the reaction Ni(tmeda)Cl2(g) + 2 [Al(CH3)2Cl]2(g) → NiAl(s) + 3 Al(CH3)Cl2(g) + tmeda(g) + 5 CH3(g) (tmeda: tetramethylethylenediamine) was studied in CCSD(T) with measured sublimation enthalpies and rev-vdW-DF2's formation energy of the solid, where its enthalpy of reaction at 298 K equals 9.34 eV.
Within RPBE on r2SCAN geometries, one impact of a neutral 25 eV Cl atom on pristine TiN(100) (incident along the normal, aimed at a point 0.1 Å from the highest Ti atom, on a line that passes 0.10 Å from Ti 0.2 Å below the top and 0.10 Å from N 2.2 Å below the top, slab at 0 K, at the moment of the greatest force on the projectile) (remark: not checked against measurements; one trajectory, not a mean) is found to have a potential energy V (zero for the slab at rest with the projectile far away) of 17.13 eV.
the surface obtained from bare monoclinic WO$_3$(001) by removing 1.8 O per nm² and filling the vacated sites with S (surface area of 1.08 nm² per cell) was studied in r2SCAN+rVV10 (remark: from a provisional projection), where its ICOHP_avg,before of retained W–O back bonds for surface W that ends up bonded to 1 added S equals -5.45 eV and its mean ICOHP per intact W–O back bond in the modified surface, surface W carrying 1 added S equals -5.48 eV.
Within RPBE-D3(0) on r2SCAN+rVV10 geometries, one Br atom on free-standing graphene with a six-atom hole (one ring) whose 6 rim atoms are replaced by O (remark: r2SCAN+rVV10 missed the one such barrier measured; partly strain, at r2SCAN+rVV10's lattice constant) is found to have an energy relative to an adatom on the pristine sheet, at the transition state for passing through of 1.47 eV.
Within PBEsol on r2SCAN+rVV10 geometries, a wurtzite Zn$_{0.67}$Mg$_{0.33}$O(0001) capacitor with short-circuited Au(111) electrodes (single-domain film of 8 cation layers, minority cations ordered in zigzag chains, sharp interfaces, fcc Au electrodes strained to the film lattice) (remark: the same calculation in HSE06 missed its lab check; an electrode reconstructed; a band edge may be pinned at the Fermi level) is found to have an n-type SBH (polarization away from the interface) of 0.75 eV, an E$_C$ − E$_F$ at the interface that the polarisation points towards of 0.26 eV, a hole Schottky barrier height with polarization pointing away from the interface of 0.89 eV and a p-type SBH (polarization into the interface) of 1.38 eV.
Within PBEsol, the band of the symmetric N-H stretch of weakly hydrogen-bonded NH2 bonded to Si (2 modes per cell) at the reacting site after the step N-H* + SiPh(OMe)3 → N-SiPh(OMe)2* + MeOH on β-phase Si$_3$N$_4$ (0001) surface with areal densities of 6.0 NH$_2$/nm² and 6.0 NH/nm² (in-plane cell area of 1.5 nm²) (remark: such values missed their lab check in r2SCAN+rVV10; the product may have lower forms) is found to have an intensity-weighted average harmonic wavenumber of 3365 cm^-1.
Within HSE06 ΔSCF on r2SCAN geometries, Ti on Hf's site next to a vacancy of Hf in HfSiO4 (I41/amd) (charge -2, atom: Ti with 7 O at 1.83 to 2.16 Å, part of the defect) (remark: such values missed their lab check, which had only other elements) is found to have a Ti 2p BE shift referenced to the titanium-on-hafnium defect with charge 0 of -0.88 eV.
Within LAK on r2SCAN geometries, a Zn atom (bonded to 5 O; 2.22 Å from the defect) at an O vacancy with one H 4.3 Å away (charge +1; as H on metal; the missing O was bonded to 3 Ga and 1 Zn; the metals nearest to the vacant site are Ga at 2.1 Å, Zn at 2.2 Å, Ga at 2.4 Å, Ga at 2.5 Å and Ga at 3.1 Å) in amorphous InGaZnO4 of low density (5.53 g/cm³) (remark: such values missed their lab check; a learned potential made the glass; the structure isn't a minimum in HSE06) is found to have a ⁶⁷Zn C_Q of 24.7 MHz.
Mg on Ga's site next to P on N's site in wurtzite GaN (P63mc) (charge 0, spin 1/2, about C3v symmetry, nucleus: Ga with 4 N at 1.91 to 1.96 Å, 3.74 Å from the atom with the most spin, mean of 6 alike) was studied in DD-PBE0 on HSE06 geometries (remark: the isotropic part lacks core polarization), where its ⁶⁹Ga isotropic hyperfine coupling equals -7.83 MHz and its axial hyperfine coupling constant b of ⁶⁹Ga (with A∥ = a + 2b) equals 0.26 MHz.
N on Si's site with added H near the interface of nitrided SiO2 on Si(001) (2.6 Å deep in Si, measured from interface 1) was studied in r²SCAN (remark: one site in one model; includes a wider rearrangement of the stack; not checked against measurements), where its E$_b$(H) at constant q = -1 (vs. free H atom, E$_b$ > 0 means bound) equals 3.30 eV, its E$_b$(H) at constant q = -2 (vs. free H atom, E$_b$ > 0 means bound) equals 3.11 eV and its BE relative to gas-phase atomic H (E$_C$ − E$_F$ = 0 in Si, positive = favorable binding) equals 3.30 eV.
Within PBEsol ΔSCF on r2SCAN+rVV10 geometries, a C atom (bonded to H and 2 C; C-C 1.38 to 1.43 Å) of intact adsorbed Ru(EtCp)2 on (100)-oriented Si$_{0.5}$Ge$_{0.5}$ with a bare surface (tilted dimers, p(2×2) superstructure) (coverage 0.82 × 10¹⁴ cm⁻²) (remark: not checked against measurements; one random arrangement of the alloy; partly dissociated, with a bond stretched by over 18%; less sure, as electrons probably drifted into a level that the hole pulls down) is found to have a core-level C 1s binding-energy shift (relative to C bonded to H, 2 C and Ru in gaseous Ru(EtCp)2, 1.43, 1.43 and 2.18 Å from its heavy neighbours) of -0.94 eV.
interstitial O near the interface of SiO2 on the polar faces of 4H-SiC (2.0 Å into the amorphous SiO2 from interface 2, the C face, (000-1), of 4H-SiC against SiO2, bonded to 1 O + 1 Si at charge 0, bonded to 2 Si at charge -2) was studied in r²SCAN (remark: one site in one model; its rebonding leaves an atom further out short of a bond; not converged with the cell's size; its depth differs with its charge; the same calculation in HSE06 missed its lab check), where its thermodynamic transition level ε(-1/-2) relative to the 4H-SiC valence band maximum equals 1.81 eV.
Within r2SCAN+rVV10, a shorted capacitor of wurtzite Al0.67Sc0.33N (0001) between Pt(111) electrodes (8 cation planes thick, ordered alloy with zigzag chains of the rarer cation, fcc Pt strained to fit the film, abrupt single-domain model, with Mo in place of the metal of the electrode's first plane at its top interface, polarized away from the top interface, planes counted from the interface that the polarization points away from) (remark: not checked against measurements; an electrode reconstructed) is found to have an average cation charge from Bader analysis in cation layer 7 of 2.23 e and an average cation charge from Bader analysis in cation layer 8 of 2.18 e.
Within HSE06-D3//r2SCAN+rVV10, BF$_3$ adsorbed on aminated monoclinic HfO$_2$(001), with 3.8 bridging NH$_2$ and 3.8 bridging OH per nm² (not dissociated, surface concentration 0.95E14 cm-2) (remark: not checked against measurements; the surface is metastable, as it has a lower form) is found to have an energy of adsorption, negative when adsorption is favorable of -1.60 eV.
Within r2SCAN ΔSCF, a vacancy of S next to a vacancy of W in 2H-WS2 (P63/mmc) (2H polytype, at the measured lattice, charge -2, atom: W with 5 S at 2.27 to 2.40 Å, 2.4 Å from the defect) (remark: such values missed their lab check, which had only other elements; the ground state's spin is unsure) is found to have a W 4f XPS chemical shift relative to the defect-free host of -1.26 eV, an initial-state component of the tungsten 4f XPS chemical shift, referenced to the defect-free host of -1.14 eV and a final-state relaxation contribution to the W 4f BE shift from the perfect-lattice value of -0.12 eV.
Tl-doped β-Ga$_2$O$_3$ (C2/m, 1.67% of Ga sites substituted, 6.3×10²⁰ cm⁻³) (neutral dopant in a periodic supercell, site coordinated by 6 O, undoped r2SCAN lattice parameters, C$_s$ site symmetry, without SOC) was studied in r²SCAN (remark: not checked against measurements; another form is close in energy, and other methods may prefer it), where its energy shift upon doping of the lowest component of the split valence band maximum equals -0.126 eV, its share of the valence-band-edge spectral weight in the lowest split level equals 13 %, its doping shift ΔE$_v$ of the second-lowest-energy component of the split VB edge equals 0.011 eV and its weight of the second-lowest split VBM level in the spectral function equals 85 %.
Within rev-vdW-DF2//r2SCAN+rVV10, the etch step *NiCl + *Cl → NiCl2(g) (the Ni is an adatom, and takes Cl from the terrace) on Ni(111) with 1.2×10¹⁴ cm⁻² Cl adsorbed on the terrace (surface area of 0.83 nm² per cell) (remark: not checked against measurements; a higher saddle may lie on the way; the open-shell product is less sure) is found to have a max_(i<j) (E$_j$ − E$_i$) along the reaction path, including desorption of 3.11 eV.
an isolated Ag atom adsorbed on the basal plane of single-layer 1T-HfS$_2$ was studied in PBEsol (remark: the same calculation in r2SCAN+rVV10 missed its lab check on metal adatoms), where its E$_b$ of the adatom relative to the free atom (negative = bound) equals -1.703 eV.
Within rev-vdW-DF2, the transition state for diffusion of F into the Al-terminated θ-CuAl2(001) surface (5.5 fluorine atoms per square nanometre adsorbed (4 per cell), the most weakly bound one between its most stable site up to 2.15 Å deep and its most stable site 2.15 to 5 Å deep, the others staying on the surface) is found to have a F vibrational frequency (lower of two transverse modes, frozen lattice) of 236 cm^-1 and an upper transverse-mode frequency of fluorine in the rigid-lattice approximation of 324 cm^-1.
Within PBEsol ΔSCF on r2SCAN+rVV10 geometries, a C atom (in C4H10AlO; bonded to H, O and 2 C) of the adsorbed product of the step AlMe2(OiPr) → AlMe(OiPr)* + Me* on clean Al(111) surface (coverage 0.91 × 10¹⁴ cm⁻²) (remark: its lab check passed, but had no case like this; the product may have lower forms) is found to have a binding energy of the C 1s photoemission line (zero at the Fermi level, calibrated using one measured line) of 286.86 eV.
An O atom (bonded to 1 In and 3 Zn; 3.22 Å from the defect) at interstitial H (charge -1; as H on metal; nearest metals Zn at 1.7 Å, Zn at 1.7 Å, Zn at 2.6 Å, Zn at 2.7 Å and Zn at 3.0 Å) in a-InGaZnO (In:Ga:Zn = 2:1:3) was studied in HSE06 on r2SCAN geometries (remark: such values missed their lab check; a learned potential made the glass; usually not the lowest form at this charge; includes a lasting rearrangement of the glass), where its ¹⁷O quadrupolar coupling constant C_Q equals -1.45 MHz.
a slab of hexagonal wurtzite Ga$_{0.67}$Sc$_{0.33}$N(0001) in contact on both sides with the B-terminated surface of short-circuited ZrB$_2$(0001) electrodes (t = 8 cation layers, ordered zigzag chains of minority cations, ZrB$_2$ (AlB$_2$ type) strained to film, monodomain, abrupt interfaces) was studied in r2SCAN+rVV10 (remark: not checked against measurements), where its P$_⊥$(mid-film)/P$_⊥$(bulk) equals 104 %.
one Ar atom on free-standing monolayer 1H-MoS$_2$ lacking two S atoms, one from each face and as near each other as possible was studied in rev-vdW-DF2 on r2SCAN+rVV10 geometries (remark: r2SCAN+rVV10 missed its lab check on the few such cases measured), where its E$_{ads}$ (physisorption, negative = bound) equals -0.132 eV.
Within optB88-vdW//rev-vdW-DF2, the splitting of surface-bound N$_2$H$_4$ into 2 surface-bound NH$_2$ fragments on the (111) face of rhodium already carrying 9.9 CO per square nanometer (in-plane cell area 1.01 nm²) (remark: the same calculation in rev-vdW-DF2 missed its lab check on clean surfaces' barriers) is found to have an activation energy (E$_a$) relative to the adsorbed reactant state of 1.11 eV, a reverse activation barrier from the separately adsorbed products of 1.42 eV and a transition-state destabilisation relative to the clean surface, both energies referenced to the gas (positive = less stable) of 0.38 eV.
Within HSE06, the C$_{B}$-Mg$_{B}$ complex in h-BN (P6$_3$/mmc) (at the measured lattice, charge -1, spin 1/2, about C1 symmetry, nucleus: C with 3 N at 1.33 to 1.43 Å, part of the defect and with the most spin) (remark: this charge is never the stable one) is found to have a carbon-13 contact hyperfine coupling of 86.3 MHz, a ¹³C anisotropic hyperfine parameter b (A∥ = a + 2b) of 55.9 MHz, an atomic spin population (Voronoi partitioning) of 0.455 electrons, a s contribution to the site's PAW-sphere spin magnetisation of 0.022 electrons and an atomic p spin population ρ$_p$ (PAW sphere) of 0.288 electrons.
Within HSE06 on r2SCAN geometries, an O atom (bonded to 1 In and 3 Zn; 2.92 Å from the defect) at interstitial H (charge -1; as H on metal; nearest metals Zn at 1.7 Å, Zn at 1.8 Å, Zn at 2.8 Å, Zn at 3.1 Å and In at 3.5 Å) in amorphous ternary oxide containing indium and zinc in a mole ratio of 1 to 1 (remark: such values missed their lab check; a learned potential made the glass; usually not the lowest form at this charge; the sign means little, as η is near 1) is found to have a ¹⁷O quadrupolar coupling constant C_Q of -2.83 MHz.
An O atom (bonded to 3 Zn; 3.54 Å from the defect) at an O vacancy holding one H (charge +1; as H on metal; the missing O was bonded to 1 Ga and 2 Zn; nearest metals Ga at 1.8 Å, Zn at 1.9 Å, Zn at 2.4 Å, Zn at 3.3 Å and Zn at 3.4 Å) in amorphous ternary oxide containing gallium and zinc in a mole ratio of 1 to 2 was studied in r²SCAN (remark: such values missed their lab check; a learned potential made the glass), where its ¹⁷O quadrupolar coupling constant C_Q equals 4.54 MHz and its asymmetry parameter η of the electric field gradient tensor equals 0.31.
NbAl$_3$ (I4/mmm) (D0₂₂, equal triaxial tensile loading) was studied in r²SCAN, where its lowest acoustic tensor eigenvalue ρv² at 12% average linear strain equals 25.3 GPa.
Within CCSD(T)//ωB97X-D3(BJ), the gas-phase protolysis SiF3CH3 + HF → SiF4 + CH4 (remark: the same calculation in ωB97M-V missed its lab check on activation energies) is found to have a H(TS) − H(separated reactants) at 298 K on the singlet (S = 0) surface of 156.9 kJ mol⁻¹.
Within r²SCAN, a Zn atom (bonded to 5 O at 2.01 to 2.25 Å) in amorphous ternary oxide containing gallium and zinc in a mole ratio of 1 to 1 (pristine structure from quench run 7) (remark: such values missed their lab check; a learned potential made the glass) is found to have a ⁶⁷Zn C_Q of 14.7 MHz and an asymmetry parameter η of the electric field gradient tensor of 0.42.
Within r2SCAN+rVV10//rev-vdW-DF2, the reaction CH3CHC* → CH2CHC* + H* on Si/Ti-terminated Ti5Si3(0001) (remark: not checked against measurements; run without spin, with rev-vdW-DF2's change with spin added; the program warned about an electronic state) is found to have an energy change of the surface reaction, each species adsorbed on its own of -1.05 eV.
Within PBE0-D3(BJ)//ωB97X-D3(BJ), the gas-phase ion-pair formation e⁻ + Pt(CO)2(thf) → Pt(CO)2⁻ + THF⁺ + e⁻ (thf: tetrahydrofuran) (remark: not checked against measurements) is found to have a thermochemical threshold E$_{th}$(0 K) of 8.30 eV.